trigonal Pb2SeTe [P3m1] by AM05 -> lowest optical-branch frequency at the BZ center (negative for an imaginary mode) 28.93 cm⁻¹
tetragonal PtNiCu6 [P4/mmm], ε_biax = +1.5% in the (001) plane by GGA-PBE -> (001) out-of-plane strain -2.280 %
monoclinic Mo2CoNiSi8 [P2/m] by PET-OMat-S (machine-learned potential) -> Hill shear modulus 69.34 GPa, isotropic Young's modulus in the Voigt–Reuss–Hill (VRH) scheme 181.2 GPa, Hill-averaged Poisson ratio 0.307, v_L (polycrystal) 6.966 km/s, transverse acoustic velocity v_T in polycrystalline form 3.678 km/s, θ_D from the mean sound velocity 502.9 K
CaCH2O3Cl [C2/m], -0.5% biaxial strain in the (001) plane by PET-OMat-S+D3(BJ) (machine-learned potential) -> E(ε) − E(0) 0.269 meV/atom, average in-plane stress (tensile positive) -0.732 GPa